DFT results

PBEsol run on tetragonal Pd5Ni2 in I4/mmm, No. 139, Al replacing Ni (AlNi), substitution level 1/10 finished: density of states within about 0.4 eV of the Fermi level = 1.555 states/eV per atom, spin polarisation near the Fermi level = -24.35 %, net spin moment of the cell = 10.15 μB, largest spin moment on one atom = 0.760 μB
rev-vdW-DF2 run on Hg4Se3S in Pm finished: electron effective mass = 0.29 electron masses
PET-MAD-S 1.6 (machine-learned potential) run on monoclinic LuAlC in P2_1/m, No. 11 finished: volume = 15 Å³ per atom
r2SCAN run on rhombohedral Au2Cu3(0001) surface in R-3m, No. 166, 3.6 Å thick finished: mean distance to the nearest neighbour = 2.524 Å, distance between the film's outermost nuclei = 2.644 Å, shortest distance between two atoms = 2.443 Å
HSE12 run on rhombohedral Ti2Ru4PtAl3(11-20) surface in R3m, No. 160, 6.4 Å thick finished: density of states within about 0.2 eV of the Fermi level = 0.262 states/eV per atom
PBEsol run on monoclinic La8AgCu2(110) surface in C2/m, No. 12, 14.9 Å thick finished: density of states within about 0.2 eV of the Fermi level = 1.198 states/eV per atom
LDA run on orthorhombic La5Ge2Sb in Fmmm, No. 69, neutral Ge self-interstitial (Ge_{i}), 32-atom simulation cell, with respect to the elemental phases (remark: doubtful: it includes the strain energy of another functional's geometry) finished: formation energy = -0.6 eV
HSE12 run on tetragonal KGaPo2(100) surface in I4/mcm, No. 140, 8.7 Å thick (remark: doubtful: it includes the strain energy of another functional's geometry) finished: surface energy = 0.2 J/m²
PBEsol run on tetragonal KNaMg2Bi2 in P4mm, No. 99, neutral Mg-on-Na antisite defect (MgNa), 24 atoms per supercell (remark: doubtful) finished: net spin moment of the cell = 0.089 μB, largest spin moment on one atom = 0.027 μB
PBEsol run on YFe2BSi in I4mm (remark: doubtful: it relaxed to a cell whose proportions differ from the given one's by over 8%) finished: density of states within about 0.2 eV of the Fermi level = 0.840 states/eV per atom, spin polarisation near the Fermi level = -38.87 %, shear modulus (Hill average) = 85.51 GPa, Young's modulus (Hill average) = 212.9 GPa, elastic constant C11 = 263.9 GPa, elastic constant C12 = 85.14 GPa
HSE06 run on monoclinic Ge2SnF8 in C2/m, No. 12, O replacing F (OF) (site 3 of 3), substitution level 1/24 (remark: doubtful: it includes the strain energy of another functional's geometry) finished: substitution energy = 2.5 eV
r2SCAN run on trigonal RhCo in P-3m1, No. 164 finished: magnetic moment = 1.1 μB per atom
optB88-vdW run on tetragonal La2CuIn7 in P4mm, No. 99, neutral vacancy on the In sublattice (VIn) (site 3 of 5), 30-atom simulation cell, with respect to the elemental phases (remark: doubtful: it includes the strain energy of another functional's geometry) finished: formation energy = -0.8 eV
r2SCAN run on orthorhombic ordered Mg0.5Cd0.5S(100) surface in Pna2_1, No. 33, 3.5 Å thick finished: electron affinity = 3.0 eV
r2SCAN run on orthorhombic CsNa2As in Pmmn, No. 59 finished: computed widest gap near the Fermi level = 0.574 eV, computed gap between filled and empty levels = 0.574 eV
SOGGA run on orthorhombic YRu2GeC in Cmcm, No. 63, La replacing Y (LaY), x_La = 25% finished: density of states within about 0.4 eV of the Fermi level = 0.605 states/eV per atom
PBEsol run on cubic CoFe(110) surface in Pm-3m, No. 221, 7.9 Å thick finished: computed band gap = 0.0 eV; vs measured: bulk CoFe (phase not stated): band gap = 0 eV (metallic, no gap)
MACE-MPA-0 (machine-learned potential) run on trigonal Au3Ag7In2 in P3m1, No. 156, neutral vacancy on the In sublattice (VIn) (next to 6 Ag and 6 In), 48-atom simulation cell, with respect to the elemental phases finished: formation energy = 0.0 eV
HISS run on orthorhombic lithium sulfate (Li2SO4) in Cmcm, No. 63 finished: computed widest gap near the Fermi level = 9.438 eV, computed gap between filled and empty levels = 9.438 eV
r2SCAN+D3(BJ) run on trigonal YInSe3 in P3m1, No. 156, sheet, thickness 1 layer (remark: doubtful) finished: electron affinity = 6.3 eV
r2SCAN run on CrB-type manganese monoboride, Cu replacing Mn (CuMn), substitution level 1/12 finished: density of states within about 0.4 eV of the Fermi level = 0.354 states/eV per atom, spin polarisation near the Fermi level = 3.31 %, net spin moment of the cell = 23.19 μB, largest spin moment on one atom = 2.350 μB
PBEsol run on IrRhCoCu in P3m1, Mn substituting for Co, 1 in 9 finished: substitution energy = -0.3 eV
PBEsol run on tetragonal TiGaAl in I4_1/amd, No. 141, neutral vacancy on the Al sublattice (VAl), 24-atom simulation cell, with respect to the elemental phases finished: formation energy = 2.1 eV
SevenNet-l3i5 (machine-learned potential) run on PdAg2 in Pnma finished: volume = 17 Å³ per atom
PBEsol run on triclinic YAu3Ga2 in P-1, No. 2, neutral Ga self-interstitial (Ga_{i}), 24-atom simulation cell, with respect to the elemental phases (remark: doubtful) finished: formation energy = 0.6 eV
LAK run on tetragonal YbRu2Ge2 in I4/mmm, No. 139, neutral vacancy on the Yb sublattice (VYb), 25 atoms per supercell finished: density of states within about 0.4 eV of the Fermi level = 0.502 states/eV per atom
rev-vdW-DF2 run on PbAt2 in R-3m, sheet, 1 layer finished: electron affinity = 4.0 eV
PBEsol run on tetragonal GaAlPSb in P-4m2, No. 115, neutral Al-on-Ga antisite defect (AlGa), 32 atoms per supercell finished: computed widest gap near the Fermi level = 0.370 eV, computed gap between filled and empty levels = 0.370 eV
PBEsol run on monoclinic Y2ScAlO6(010) surface in P2_1/c, No. 14, 11.1 Å thick finished: electron affinity = 2.5 eV
MVS run on monoclinic LiH2N in C2/c, No. 15, sheet, thickness 1 layer finished: electron affinity = 0.7 eV
HSE06 run on cubic PdBiAs(001) surface in P2_13, No. 198, 9.5 Å thick finished: computed band gap = 0.0 eV
r2SCAN run on orthorhombic Hf2ZrN in Cmmm, No. 65 finished: density of states within about 0.4 eV of the Fermi level = 0.491 states/eV per atom